DFT results

Within HSE, cadmium tellurate (space group P2/c) is found to have a calculated band gap of 2.46 eV. Within r²SCAN, Zn4O3S (space group I-42m) is found to have a volume of 13.5 Å³ per atom. Sr8Y3Cu8Nb4O32B (space group P1) was studied in r2SCAN+U, where its density equals 5.69 g/cm³ and its energy above competing phases equals 77 meV/atom. GaNiNb4(310) surface (space group P4/mcc) (no spin) was studied in r²SCAN, where its work function equals 4.10 eV. Within r2SCAN+rVV10, ZnCa2P2 (space group Cmc2_1) is found to have a bulk modulus of 60 GPa. BiCu4P10 (space group R3m) was studied in r²SCAN, where its net moment equals 0.00 μB per atom. The (118) surface of Fe2Co2Al (space group I4/mmm) was studied in r²SCAN, where its surface energy equals 2.57 J/m². Nb4Ba3O13(100) surface (space group C2/c) was studied in HSE06, as a correction to r2SCAN (remark: about 0.7 eV more on a face of like energy), where its ionisation energy by HSE06 equals 7.01 eV and its electron affinity by HSE06 equals 1.29 eV. Within r²SCAN, the (0001) surface of PtTe (space group R-3m) is found to have an adsorption energy of H by r2SCAN of 0.68 eV, an adsorption energy of OOH by r2SCAN of 4.337 eV and an adsorption energy of H less that of OOH by r2SCAN of -3.66 eV. Within r²SCAN, cementite-type Cr3C is found to have a density of 7.16 g/cm³, an energy above competing phases of 113 meV/atom, a cohesive energy of 4.41 eV/atom and a states at Fermi level of 0.60 per eV per atom. MnP-type MoAs (space group Pnma) was studied in GGA-PBEsol, where its net moment equals 0.00 μB per atom. Ag3LiO2 (space group Ibam) was studied in HSE, where its calculated least direct gap equals 1.87 eV, its calculated band gap with spin-orbit coupling equals 1.85 eV, its density equals 7.04 g/cm³ and its energy above competing phases equals 7 meV/atom. In experiments on Ag3LiO2 (Ibam), the density is 7.04 g/cm³. Ag2HgSiTeS3 (space group Cm) was studied in HSE06+D3, where its calculated band gap equals 1.21 eV. Within HSE06+D3, In2MgGeN4 (space group Pc) is found to have a net moment of 0.00 μB per atom. Zn3SeS2 (space group Cmc2_1) was studied in r2SCAN+rVV10, where its volume equals 20.3 Å³ per atom. AlNi8 (space group I4/mmm) was studied in r²SCAN, where its largest atomic moment equals 0.60 μB, its magnetisation equals 0.49 T, its size of the spin polarisation at Fermi level equals 58 % and its lead of parallel spins over the best other order equals 29 meV per magnetic atom. Co3ScP2(11-3) surface (space group C2/m) was studied in r²SCAN, where its adsorption energy of COOH by r2SCAN equals -2.39 eV, its adsorption energy of HCOO by r2SCAN equals -2.78 eV and its adsorption energy of COOH less that of HCOO by r2SCAN equals 0.389 eV. Within r²SCAN, SnRh3B (space group I4/mcm) is found to have a density of 10.45 g/cm³, an energy above competing phases of -1 meV/atom, a cohesive energy of 5.60 eV/atom and a states at Fermi level of 0.27 per eV per atom. Within r2SCAN+rVV10, Sn2Zn2SbAs3 (space group C2) is found to have a net moment of 0.00 μB per atom. Within HSE, Al40GaSc23O96 (space group C222) is found to have a calculated band gap with spin-orbit coupling of 5.78 eV. MoTi2C2 (space group C2/m) was studied in r²SCAN, where its density equals 6.06 g/cm³, its energy above competing phases equals 126 meV/atom, its cohesive energy equals 6.70 eV/atom and its states at Fermi level equals 0.51 per eV per atom. Cu5ZrB2(103) surface (space group Immm) was studied in r²SCAN, where its adsorption energy of whole NH3 in r2SCAN equals -1.26 eV. Within r²SCAN, the (131) surface of Hf3TaGa2 (space group Fmm2) is found to have a surface energy of 2.13 J/m². Within r²SCAN, Ba2SiSe4(10-1) surface (space group P2_1/m) is found to have an ionization potential of 4.38 eV.